Calculated properties

With PET-OMat-S (machine-learned potential), we obtain for ZrVZn [Imma] (remark: doubtful: the cell and its end members may not have kept one structure) an enthalpy of mixing ΔH_mix from the Fd-3m end members ZrV2 and ZrZn2 of 32.82 meV per atom.

With DFT (LDA), we obtain for Zr2V3Zn [R-3m] (remark: doubtful: it includes the strain energy of another functional's geometry) an enthalpy of mixing ΔH_mix from the Fd-3m end members ZrV2 and ZrZn2 of 13.08 meV per atom.